1. non-crystalline Hf$_{0.3333}$O$_{0.6667}$, holes trapped by the film itself, averaged over sites: HSE06 (remark: this method missed its lab check; a learned potential made the glass; only 1 of 6 sites gave a value) E$_{t}$ − E$_{V}$, vertical transition +1 → +2 -0.22 eV, +1 → +2 charge transition level below the conduction band bottom, atoms fixed in the relaxed structure of charge state +1 5.85 eV
2. amorphous Si3N4, Ru on Si's site, mean over sites: HSE06 (remark: this method missed its lab check in oxides; a learned potential made the glass; only 2 of 6 sites gave a value) E$_{t}$ − E$_{V}$, vertical transition +1 → +2 -0.36 eV, +1 → +2 charge transition level below the conduction band bottom, atoms fixed in the relaxed structure of charge state +1 4.37 eV
3. non-crystalline Hf$_{0.1667}$Si$_{0.1667}$O$_{0.6667}$, nickel at the silicon position, averaged over sites: HSE06 (remark: this method missed its lab check; a learned potential made the glass) E$_{t}$ − E$_{V}$, vertical transition 0 → -1 3.03 eV, 0 → -1 charge transition level below the conduction band bottom, atoms fixed in the relaxed structure of charge state 0 2.91 eV, E$_{t}$ − E$_{V}$, vertical transition -1 → -2 4.27 eV, -1 → -2 charge transition level below the conduction band bottom, atoms fixed in the relaxed structure of charge state -1 1.67 eV